Calculated properties

Within r²SCAN, Na2Pb2S3 (C2/m) is found to have a cell volume per atom of 29 A^3/atom.